rev-vdW-DF2 run on amorphous SiO2 with 4.1 OH/nm², band of the Si-O stretch of O bonded to Mo and Si (mixed with the symmetric Mo-O stretch of O bonded to Mo and Si; the higher in wavenumber of 2 such; one mode per cell) at the reacting site before the step O-H* + (O)2MoCl3* → (O)3MoCl2* + HCl (earlier: MoCl5 binds at O-H and loses Cl as HCl, then the grafted group loses Cl as HCl to another O-H), supercell cross-section 1.5 nm² (remark: one small patch, and a learned potential made the glass) finished: ⟨d⟩ of the stretching bonds = 1.660 Å